When an In atom (bonded to 6 O; 3.37 Å from the defect) at interstitial H (charge -1; as H on metal; nearest metals Zn at 1.6 Å, In at 2.0 Å, In at 2.7 Å, Ga at 3.1 Å and In at 3.4 Å) in amorphous indium gallium zinc oxide with an atomic ratio of In:Ga:Zn = 3:1:1 is calculated with LAK on r2SCAN geometries (remark: such values missed their lab check, which had only other elements; a learned potential made the glass; usually not the lowest form at this charge), the quadrupole coupling C_Q of ¹¹⁵In is -185 MHz.
When an In atom (bonded to 5 O; to 6 O without the defect; 2.06 Å from the defect) at an O vacancy with one H 2.5 Å away (charge -1; as H on metal; the missing O was bonded to 2 In and 2 Zn; the metals nearest to the vacant site are In at 1.7 Å, Zn at 1.8 Å, In at 2.1 Å, Zn at 2.3 Å and Ga at 3.4 Å) in low-density amorphous InGaZnO4 (5.24 g/cm³) is calculated with r2SCAN (remark: such values missed their lab check, which had only other elements; a learned potential made the glass; it may ionize in a larger cell; metals trap two of the electrons, and in HSE06 such forms are almost never as stable as charge +1), the quadrupole coupling C_Q of ¹¹⁵In is -221 MHz and the field-gradient asymmetry η is 0.72.
When an In atom (bonded to 5 O; 3.58 Å from the defect) at an O vacancy holding one H (charge -1; as H on metal; the missing O was bonded to 2 In, 1 Ga and 1 Zn; nearest metals In at 2.1 Å, Zn at 2.1 Å, Ga at 2.3 Å, In at 2.9 Å and Ga at 3.4 Å) in amorphous In-Ga-Zn oxide (In:Ga:Zn = 2:3:1) is calculated with r2SCAN (remark: such values missed their lab check, which had only other elements; a learned potential made the glass; it may ionize in a larger cell; metals trap two of the electrons, and in HSE06 such forms are almost never as stable as charge +1), the quadrupole coupling C_Q of ¹¹⁵In is -196 MHz and the field-gradient asymmetry η is 0.62.
When an In atom (bonded to 6 O; to 5 O without the defect; 3.94 Å from the defect) at interstitial H (charge -1; as a hydroxyl; nearest metals In at 2.6 Å, In at 2.7 Å, In at 3.2 Å, In at 3.2 Å and In at 3.4 Å) in amorphous ternary oxide containing indium and zinc in a mole ratio of 1 to 1 is calculated with r2SCAN (remark: such values missed their lab check, which had only other elements; a learned potential made the glass; it may ionize in a larger cell; metals trap two of the electrons, and in HSE06 such forms are almost never as stable as charge +1), the quadrupole coupling C_Q of ¹¹⁵In is 118 MHz and the field-gradient asymmetry η is 0.25.
We ran LAK on r2SCAN geometries on an In atom (bonded to 6 O; 2.71 Å from the defect) at interstitial H (charge +1; as a hydroxyl; nearest metals In at 2.5 Å, In at 2.5 Å, In at 2.6 Å, In at 2.7 Å and In at 3.5 Å) in amorphous ternary oxide containing indium and zinc in a mole ratio of 1 to 2 (remark: such values missed their lab check, which had only other elements; a learned potential made the glass; includes a lasting rearrangement of the glass; the sign means little, as η is near 1) and found that its quadrupole coupling C_Q of ¹¹⁵In is 148 MHz.
We ran LAK on r2SCAN geometries on an In atom (bonded to 5 O at 2.06 to 2.17 Å) in amorphous In-Ga oxide (In:Ga = 2:1) (defect-free, quenched sample 6) (remark: such values missed their lab check, which had only other elements; a learned potential made the glass) and found that its quadrupole coupling C_Q of ¹¹⁵In is -265 MHz.
When an In atom (with a share of the trapped electrons; neighbours O at 2.08, 2.09 and 2.24 Å; nearest metal In at 2.92 Å; 1.36 Å from the defect) at an O vacancy (charge 0; the missing O was bonded to 4 In; nearest metals In at 1.4 Å, In at 2.1 Å, In at 2.2 Å, In at 2.5 Å and In at 3.8 Å) in amorphous In-Ga-Zn oxide (In:Ga:Zn = 10:1:1) is calculated with r2SCAN (remark: such values missed their lab check, which had only other elements; a learned potential made the glass; it may ionize in a larger cell), the quadrupole coupling C_Q of ¹¹⁵In is 278 MHz and the field-gradient asymmetry η is 0.41.
We ran LAK on r2SCAN geometries on an In atom (bonded to 6 O; 3.87 Å from the defect) at an O vacancy holding one H (charge -1; as H on metal; the missing O was bonded to 3 In; nearest metals In at 1.7 Å, In at 1.9 Å, In at 2.2 Å, In at 3.3 Å and In at 3.7 Å) in amorphous ternary oxide containing indium and zinc in a mole ratio of 2 to 1 (remark: such values missed their lab check, which had only other elements; a learned potential made the glass; it may ionize in a larger cell; metals trap two of the electrons, and in HSE06 such forms are almost never as stable as charge +1) and found that its quadrupole coupling C_Q of ¹¹⁵In is -305 MHz.